We ran PBEsol on HSE06 geometries on Ge replacing N (Ge_N) in gallium mononitride (charge 0, spin 1/2, about C1 symmetry, nucleus: Ga with 3 N at 1.91 to 1.93 Å and 1 Ge at 2.33 Å, 2.33 Å from the atom with the most spin) and found that its CQ(⁶⁹Ga) is 29.4 MHz and its spin density integrated over the atom's Voronoi cell is 0.135 electrons.